crystal; space group; system; method; remark; result
monolayer of Al₂SeTe₂ adopting the α-In₂Se₃ structure, layer sequence Te–Al–Se–Al–Te from top to bottom; -; in a form that is polar, but stacked as AbBaC, on its own relaxed lattice; r2SCAN+rVV10; not checked against measurements; energy relative to the polar form 14.89 meV per 5-atom cell
reaction Hf(NH3)(Cp)* → Hf(NH3)* + (Cp)* on Hf/N-terminated HfN(100); -; -; r2SCAN+rVV10//rev-vdW-DF2; "the same calculation in rev-vdW-DF2 missed its lab check; only an estimate, as no saddle converged"; activation barrier from the adsorbed reactant 1.77 eV
interstitial O in amorphous In-Ga-Zn oxide (In:Ga:Zn = 3:1:2); -; at a site where it rests at charge 0 as a peroxide ion, with O bonded to Zn at 1.99 Å, In at 2.29 Å, In at 2.36 Å, and O bonded to In at 2.15 Å, In at 2.48 Å, Fermi level at the conduction band minimum, against ½O2; DD-PBE0; "a learned potential made the glass; not checked against measurements, and a related check on crystals missed; a single hole may be bound too weakly; one site in one model"; formation energy (charge -1) 0.26 eV
4H-carborundum; P6₃mc; ruthenium at an interstitial site, net spin 1 μB at charge -1 and 0 μB at charge -2; DD-r2SCAN; -; "transition level above valence band (-1/-2) 2.63 eV; transition level below conduction band (-1/-2) 0.87 eV"
wurtzite aluminium nitride; -; calcium dopant on an aluminum site paired with a zirconium dopant on an aluminum site, charge -1, spin 1/2, about Cs symmetry, nucleus: Zr with 5 N at 2.07 to 2.73 Å, part of the defect and with the most spin; DD-PBE0 on HSE06 geometries; not checked against measurements; quadrupole coupling eQVzz/h of ⁹¹Zr -12.9 MHz
SiO₂/Si₃N₄; -; "Si atom (bonded to 4 O at 1.58 to 1.80 Å; 2.7 Å from the defect's centre; 3.3 Å into the amorphous SiO2 from the interface) at an O vacancy (charge +2; 5.2 Å into the amorphous SiO2 from the interface) in a stack"; PBEsol ΔSCF on HSE06 geometries; "atoms' shifts narrowly missed their lab check; one small model of the interface; the frozen core made Si's shifts 12% too large in test molecules; not converged with the cell's size"; "core-level Si 2p binding-energy shift (relative to the same atom without the defect) 1.60 eV; initial-state part of the Si 2p shift (relative to the same atom without the defect) 1.84 eV"
vanadium aluminium carbide; P6₃/mmc; lanthanum dopant on an aluminum site; optB86b-vdW on r2SCAN geometries; "not checked against measurements; may not be converged with the cell's size"; solution energy (against bulk La and bulk Al) 3.32 eV
amorphous In-Ga-Zn oxide (In:Ga:Zn = 2:3:1); -; "O atom (bonded to 1 In and 2 Ga; 2.75 Å from the defect) at an O vacancy (charge +2; the missing O was bonded to 2 In and 2 Ga; nearest metals Ga at 2.4 Å, In at 2.5 Å, Ga at 2.6 Å, In at 2.9 Å and In at 3.6 Å)"; r2SCAN; "such values missed their lab check; a learned potential made the glass"; "quadrupole coupling C_Q of ¹⁷O 4.03 MHz; field-gradient asymmetry η 0.54"
hydroxylated m-HfO₂(001) slab with 7.6 bridge-bonded OH per nm² of surface; -; "N atom (in C12H29N3Ta; bonded to 2 C and Ta, and to Hf of the surface) of the adsorbed product of the step O-H* + Ta(NtBu)(NEt2)3 → O-Ta(NtBu)(NEt2)2* + HNEt2, coverage 0.95 per nm²"; PBEsol ΔSCF on r2SCAN+rVV10 geometries; "not checked against measurements; the product may have lower forms"; core-level N 1s binding-energy shift (relative to N bonded to 2 C and Ta in gaseous Ta(NtBu)(NEt2)3) -0.10 eV
Rh(EtCp)(chd)/H₂ thermal ALD process for Rh on Rh(100); -; doses: 10 Pa for 2 s then 100 Pa for 10 s, with 5 s purges, chd: 1,3-cyclohexadiene; a mean-field microkinetic model on rev-vdW-DF2 (worse than guessing on published processes); "this model missed its lab check; the model has no sink for the precursor's carbon, so any that stays limits growth; self-limited growth"; "net Rh growth per cycle (300 °C) 0.35 atoms/nm²; net Rh growth per cycle (400 °C) 0.47 atoms/nm²"
reaction Ru(PhEt)(chd)* → Ru(chd)* + PhEt* on Ru(10-15) precovered with 5.9 CO per nm²; -; 1.69 nm² cell, PhEt: ethylbenzene, chd: 1,3-cyclohexadiene; harmonic transition-state theory on optB88-vdW//rev-vdW-DF2; "the same calculation in rev-vdW-DF2 missed its lab check on clean surfaces' barriers; may be too fast, as any rise to the separated fragments isn't counted"; log10 of the reaction probability per collision from the gas (300 °C, if the layer doesn't block it) 0.0
cleavage of hydrogen from surface-bound CH₃O, with HCHO and H both staying adsorbed, on Mo₅Si₃(110) terminated by silicon; -; -; rev-vdW-DF2; -; "C-H distance in the transition state (breaking bond) 1.50 Å; magnitude of the transition state's imaginary frequency (rigid slab) 972 cm-1; net Bader charge on the adsorbate in the transition state -1.06 e; zero-point correction to the forward barrier -0.16 eV"
bare Ge(100), with buckled dimers (p(2×2)); -; reaction Ti(OiPr)4 → Ti(OiPr)3* + OiPr* (dissociative adsorption), 1.28 nm² cell; r2SCAN+rVV10; crowded by its periodic images; "Ti-Ge distance at the transition state (a bond that the reaction forms) 2.60 Å; O-Ge distance at the transition state (a bond that the reaction forms) 1.84 Å; Ti-O distance at the transition state (a bond that the reaction breaks) 2.82 Å; lower bound on the transition state's imaginary frequency 30 cm-1"
tellurium-doped BP (F-43m) with a dopant concentration of 6.7×10²⁰ atoms/cm³ (1.56% of the phosphorus replaced); -; periodic array of neutral dopants, at the undoped r2SCAN lattice, site symmetry -43m; r2SCAN; not checked against measurements; "mean nearest-neighbor distance of Te 2.173 Å; displacement of Te from the lattice site 0.00 Å; mean nearest-neighbor distance of the replaced atom in the undoped host 1.964 Å"
gaseous CoCp(py)⁺; -; quartet, cation of: (cyclopentadienyl)(pyridine)cobalt; r2SCAN-D4//ωB97X-D3(BJ); the doublet is spin-contaminated, so the true gap may differ much; electronic energy of the doublet relative to the quartet 0.24 eV
unsupported 5-cation-layer ZrO₂ (111) slab cleaved from the cubic Fm-3m phase; -; at +3% biaxial strain, bare, held to its symmetry; r2SCAN+rVV10; "not checked against measurements; keeps its phase only while its symmetry is held"; "surface energy (mean of both faces, relative to the equally strained crystal) 1.51 J/m²; energy relative to the bulk monoclinic (P21/c) phase without strain 638.6 meV per cation; energy above the lowest structure found for this film 96 meV per cation; magnitude of the difference between its faces' vacuum levels 0.00 eV"